formula; space group; system; theory; result
zinc-blende AsGa; -; W interstitial defect, charge 0; r2SCAN; "Bader charge of Ga (mean over 4 atoms 2.6 Å from the defect's centre) 0.60 e; Bader charge of As (mean over 6 atoms 2.9 Å from the defect's centre) -0.72 e; Bader charge of Ga (mean over 5 atoms 4.7 Å from the defect's centre) 0.67 e; Bader charge of As (mean over 4 atoms 5.0 Å from the defect's centre) -0.63 e"
wurtzite GaN; P63mc; Si on N's site, charge -1; r2SCAN; "Bader charge of Ga (mean over 4 atoms 2.2 Å from the defect's centre) 1.09 e; Bader charge of Ga (one atom 3.2 Å from the defect's centre) 1.62 e; Bader charge of N (mean over 11 atoms 3.3 Å from the defect's centre) -1.61 e"